Computed values

At the PBE0-D3(BJ) level, the gas-phase reaction AlH2(nPr) → AlH3 + propene (remark: not checked against measurements) shows a reaction enthalpy at 298 K of 122.6 kJ/mol and a reaction entropy at 298 K and 1 bar of 135 J/(mol K).